Calculated properties

Compound, Case, Functional, "E_kin,⊥(SiH2) at t = 8.41 fs [eV]", "E_kin,⊥(SiH2) at t = 18.07 fs [eV]", "E_kin,⊥(SiH2) at t = 29.02 fs [eV]", "E_kin,⊥(SiH2) at t = 45.3 fs [eV]", "E_kin,⊥(SiH2) at t = 73.9 fs [eV]", "E_kin,⊥(SiH2) at t = 124.5 fs [eV]"
pristine Si(100) in the p(2×2) buckled-dimer reconstruction after an uptake of 10.2 H atoms nm⁻², "recoil ejection of SiH2 from the surface, one run with SiH2 recoiling as a unit at an initial 6.548 eV along the outward normal, bound to the surface by 2 Si–Si bonds, its Si starting 1.27 Å below the uppermost atom, 1.18 nm² supercell at 0 K", r2SCAN molecular dynamics, 5.61, 3.78, 2.14, 0.84, 0.26, 0.10